Calculated properties

formula; symmetry; case; theory; remark; surface energy [J/m²]
VCr; Fd-3m; (111) surface, 16.6 Å film; LDA; doubtful: it includes the strain energy of another functional's geometry; 3.59
(11-20) rhombohedral Y3C2 surface; R-3m; film thickness 9.0 Å; AM05; doubtful: it includes the strain energy of another functional's geometry; 1.58
(11-20) rhombohedral B4P2AsSb surface; R3m; film thickness 5.1 Å; LDA; doubtful: it includes the strain energy of another functional's geometry; 1.69
CuClI; P-1; (100) surface, 8.1 Å film; r²SCAN; -; 0.27
(010) monoclinic SrPt2As2 surface; P2_1/c; film thickness 4.5 Å; LDA; doubtful: it includes the strain energy of another functional's geometry; 0.91
(001) monoclinic AuSn3Sb surface; P2_1/c; film thickness 17.8 Å; PBEsol+D3(BJ); doubtful: it includes the strain energy of another functional's geometry; 0.68
(110) cubic CsKSiH6 surface; F-43m; film thickness 5.7 Å; r²SCAN; -; 0.16
(001) tetragonal CaCoF4 surface; I4_1/a; film thickness 8.2 Å; r2SCAN+rVV10; -; 0.79
(110) cubic Y2ZnAl surface; Fm-3m; film thickness 7.5 Å; mBEEF; doubtful: it includes the strain energy of another functional's geometry; 1.11
(10-10) trigonal HfNb2C3 surface; P-3m1; film thickness 8.3 Å; PBEsol; -; 3.87
Au2In; I4/mcm; (101) surface, 9.1 Å film; GAM; doubtful: it includes the strain energy of another functional's geometry; 0.29
(11-20) trigonal Ti3Cu4Al2 surface; P-3m1; film thickness 4.2 Å; HSE06; doubtful: it includes the strain energy of another functional's geometry; 1.73
(110) orthorhombic InGaNAs surface; Pmc2_1; film thickness 6.6 Å; N12; doubtful: it includes the strain energy of another functional's geometry; 0.51
(11-20) trigonal MgYPt2Si2 surface; P-3m1; film thickness 6.3 Å; PBEsol; -; 1.60
(110) tetragonal Sc2TiZn3 surface; P4/mmm; film thickness 6.9 Å; GAM; doubtful: it includes the strain energy of another functional's geometry; 1.66
V4Pd; Fmmm; (010) surface, 6.4 Å film; MEAM (force field); -; 2.54
(11-20) rhombohedral V2IrC surface; R3m; film thickness 8.5 Å; HSE06; doubtful: it includes the strain energy of another functional's geometry; 3.42
(10-10) hexagonal Mg3Y3AuCu2 surface; P-62m; film thickness 12.8 Å; HSE12; doubtful: it includes the strain energy of another functional's geometry; 1.25
(100) tetragonal Al4PAs2Sb surface; I-42m; film thickness 14.4 Å; r²SCAN; -; 1.19
(010) orthorhombic Ti5In surface; Amm2; film thickness 8.8 Å; r2SCAN+D3(BJ); -; 2.16
(100) monoclinic NbPt6Ni2 surface; C2/m; film thickness 11.0 Å; HSE06; doubtful: it includes the strain energy of another functional's geometry; 1.85
(101) tetragonal Rh5Zn4Si surface; P4/mmm; film thickness 5.8 Å; PET-MAD-S 1.6 (machine-learned potential); -; 2.14
(101) tetragonal CaPd2Au4 surface; I4/mmm; film thickness 8.4 Å; r2SCAN+SOC; doubtful: it includes the strain energy of another functional's geometry; 1.22
RuCoNi2; R-3m; (11-20) surface, 7.6 Å film; r²SCAN; doubtful: it includes the strain energy of another functional's geometry; 2.41